Simulation summary

Cs3Cl2Br (space group P-6m2); HSE06@PBE; theoretical Eg^dir 5.482 eV